Q: What does LDA give for Cd4Bi6O13 [#38] (remark: doubtful: it includes the strain energy of another functional's geometry)?
A: The formation energy is -1.38 eV per atom.

Task: estimate the r²SCAN result for Zn2Hf2BiSb [#74].
Answer: formation energy -0.29 eV per atom

Task: estimate the RPA@r2SCAN result for V5Pt [#65].
Answer: formation energy -0.32 eV per atom

Task: estimate the GGA-PBEsol result for Yb3LuCo8 [#115].
Answer: formation energy -0.15 eV per atom